{"formula": "Cs3In2O6Tl", "sg": "C2/m", "xc": "DFT (r2SCAN)", "harmonic average of the effective mass of holes over crystal directions [m_e]": 1.779, "highest Γ-point phonon frequency of the simulation cell [cm⁻¹]": 451.9, "ΔH_mix relative to CsTlO2 (R-3m) and CsInO2 (R-3m) [meV atom⁻¹]": 0.676}
{"formula": "In3Ga2AlP6", "sg": "P3m1", "xc": "DFT (r2SCAN)", "electron effective mass m* [m_e]": 0.20}
{"formula": "dihafnium nitride", "sg": "I41/amd", "xc": "optPBE-vdW", "mean atomic volume [Å³ per atom]": 15.7}
{"formula": "wurtzite boron phosphide", "sg": "P63mc", "case": "-1.2% uniaxial strain along [0001]", "xc": "DFT (r2SCAN)", "a-axis lattice constant [Å]": 3.192, "length of lattice vector c [Å]": 5.232, "theoretical density [g cm⁻³]": 3.005, "mean NN distance [Å]": 1.956, "shortest center-to-vertex distance in the B coordination polyhedron [Å]": 1.956, "first-shell B bond distance (max.) [Å]": 1.962, "expt.": "unstrained BP (sphalerite, F-43m): density = 2.97 g/cm³ (theoretical (X-ray) density)"}
{"formula": "Y2CO", "sg": "R-3m", "xc": "BLYP", "mean atomic volume [Å³ per atom]": 16.0}
{"formula": "NbP4TaW2", "sg": "P-6m2", "xc": "hybrid DFT (HSE06)", "calculated band gap [eV]": 0.00}
{"formula": "Cl2SZn2", "sg": "P-3m1", "xc": "rVV10", "Voigt–Reuss–Hill shear modulus [GPa]": 17.59, "polycrystalline Young's modulus (Hill) [GPa]": 45.68, "elastic tensor component C11 [GPa]": 97.95, "elastic tensor component C12 [GPa]": 37.27, "elastic tensor component C13 [GPa]": 15.17}
{"formula": "Be5Zn", "sg": "F-43m", "xc": "MACE-MPA-0 (machine-learned potential)", "ΔHf [eV atom⁻¹]": 0.07}